Computed values

r2SCAN meta-GGA predicts that Pd5GaSe (space group P4/mmm) (remark: metallic, and in good metals electrons carry most of the heat) has a bulk-to-shear modulus ratio of 3.61, a speed of longitudinal sound waves of 4.45 km s⁻¹, a transverse speed of sound of 2.00 km s⁻¹, an average speed of sound of 2.25 km s⁻¹, a Debye temperature TD of 267 K and an amorphous limit of the lattice thermal conductivity of 0.75 W m⁻¹ K⁻¹.
r²SCAN+U+rVV10 gives Rb2CuBrCl3 (space group Aea2) a ΔHf of -1.57 eV/atom.
r2SCAN meta-GGA gives BiMgO(PO4) (space group P2_1/c) a theoretical minimum direct energy gap of 4.62 eV and a theoretical band gap with SOC of 3.96 eV.
r2SCAN meta-GGA gives VIr5Al4 (space group P4/mmm) a maximum spin moment within an atomic sphere of 1.01 Bohr magnetons.
r2SCAN meta-GGA gives Ca8Au2In (space group C2/m) a reflectance at 450 nm of 59 %, a reflectance at 550 nm of 62 %, a reflectance at 633 nm of 64 % and a reflectance at 650 nm of 65 %.
r2SCAN meta-GGA gives GdAuOSe (space group Cmme) a nearest-neighbour Gd–O distance of 2.30 angstrom and a nearest-neighbour Au–Se distance of 2.52 angstrom.
r2SCAN meta-GGA gives Sc2ZrGa2 (space group P4/mbm) a magnetic moment of 0.39 μB/atom.
r2SCAN meta-GGA gives Hf3Mo2Pt (space group P-3m1) a V/N of 17.9 A^3/atom.
r²SCAN + spin-orbit coupling gives La2GeWO8 (space group I-4) a valence-band spin splitting of 19 meV, a magnitude of the conduction-band spin splitting of 4 meV and a linear spin-splitting coefficient of the conduction band of 0.09 eV Å.
r²SCAN+rVV10 gives Sr2BiTe (space group Cmcm) an avg. Bader charge (Sr) of 1.41 e, an avg. Bader charge (Bi) of -1.32 e and an avg. Bader charge (Te) of -1.50 e.
r2SCAN meta-GGA predicts that Ti2MoPt (space group Fm-3m) has an absorptive part of the interband relative permittivity at 0.5 eV of 39, an absorptive part of the interband relative permittivity at 0.75 eV of 46, an absorptive part of the interband relative permittivity at 1 eV of 39, an absorptive part of the interband relative permittivity at 1.25 eV of 46, an absorptive part of the interband relative permittivity at 1.5 eV of 43 and an absorptive part of the interband relative permittivity at 2 eV of 36.
r2SCAN meta-GGA gives YFe4Zn8 (space group I4/mmm) a maximum spin moment within an atomic sphere of 2.68 Bohr magnetons, an avg. spin splitting (VBM − 1 eV to VBM) of 0.107 eV, an average spin splitting within 1 eV above the conduction band minimum of 0.099 eV, a largest transport spin polarization of 16 % and an energy of the lowest competing magnetic order relative to the lowest altermagnetic order of 7.9 meV per magnetic atom.
r2SCAN meta-GGA predicts that Ag5OF5 (space group C2/m) has a bulk-to-shear modulus ratio of 9.55, a speed of longitudinal sound waves of 3.39 km s⁻¹, a transverse speed of sound of 1.03 km s⁻¹, an average speed of sound of 1.17 km s⁻¹, a Debye temperature TD of 141 K and an amorphous limit of the lattice thermal conductivity of 0.50 W m⁻¹ K⁻¹.
r²SCAN+rVV10 predicts that C8H8O6Zn (space group C2/c) has an effective mass of holes in the b direction of 4.3 mₑ, a mh at 5° to [100] of 25 mₑ and a hole effective mass at 5 degrees from the direction perpendicular to the ab plane of 44 mₑ.
r2SCAN meta-GGA gives TiNi4Ge (space group C2/m) an avg. Bader charge (Ti) of 1.39 e, an avg. Bader charge (Ni) of -0.32 e and an avg. Bader charge (Ge) of -0.11 e.
r²SCAN+U predicts that CaNiO(AsO4) (space group P2_12_12_1) has a ΔHf of -1.89 eV/atom.
r2SCAN meta-GGA predicts that Nb2Pd8As (space group Immm) has a ΔHf of -0.34 eV/atom.
r2SCAN meta-GGA gives CrIr2Al8 (space group Immm) a 3d-projected electron count per Cr site in the occupied bands of 5.5, a centre of gravity of the occupied Cr 3d states with respect to the Fermi energy of -1.86 eV, a 5d-projected electron count per Ir site in the occupied bands of 8.2, a centre of gravity of the occupied Ir 5d states with respect to the Fermi energy of -3.85 eV, a 3p-projected electron count per Al site in the occupied bands of 2.1 and a centre of gravity of the occupied Al 3p states with respect to the Fermi energy of -4.59 eV.
r2SCAN meta-GGA predicts that Sr5InAl2 (space group I4/mcm) has a modulus of rigidity (G) of 13.1 GPa, a Young's modulus (Y) of 33.3 GPa, a Poisson's ratio (μ) of 0.27, a crystallographic density Dx of 3.28 g/cm3, a modulus of hydrostatic compression of 24.2 GPa and a universal elastic anisotropy index of 1.1.
r²SCAN+rVV10 gives Bi3TeSe6 (space group P2_1/m) a crystallographic density Dx of 6.72 g/cm3.
r2SCAN meta-GGA predicts that Mg2Cu4Al3 (space group Cmce) has a DOS at the Fermi level of 0.35 per eV per atom.
r2SCAN meta-GGA gives the 119Sn Mössbauer parameters of Au4InSnBi2 (space group Imma) a Sn isomer shift δ (vs. CaSnO3 or SnO2) of 2.29 mm/s, a Sn quadrupole splitting of 0.40 mm/s, a Sn-site Vzz of -4.82 ×10²¹ V/m² and a (Vxx − Vyy)/Vzz at the Sn site of 0.05.
r2SCAN meta-GGA predicts that BaAu2As2 (space group P2_1/m) has an average imaginary part of the interband relative permittivity (800–2500 nm) of 25.
r2SCAN meta-GGA predicts that Rh3Zn2Ge (space group Cmmm) has an absorptive part of the interband relative permittivity at 0.5 eV of 23, an absorptive part of the interband relative permittivity at 0.75 eV of 18, an absorptive part of the interband relative permittivity at 1 eV of 18, an absorptive part of the interband relative permittivity at 1.25 eV of 21, an absorptive part of the interband relative permittivity at 1.5 eV of 21 and an absorptive part of the interband relative permittivity at 2 eV of 18.